monoclinic hafnium oxide in P2$_{1}$/c, no. 14, O-site N adjacent to Hf-site Nb (NO–NbHf), charge -1, spin 1/2, on the O site with 4 Hf at a mean 2.20 Å, about C1 symmetry, nucleus: Hf with 7 O at 2.05 to 2.25 Å, 3.44 Å from the atom with the most spin by DD-PBE0 on HSE06 geometries (remark: hardly checked against measurements for such a metal; the isotropic part lacks core polarization) => isotropic ¹⁷⁷Hf hyperfine coupling a 14.1 MHz, axial ¹⁷⁷Hf hyperfine coupling b (A∥ = a + 2b) -0.30 MHz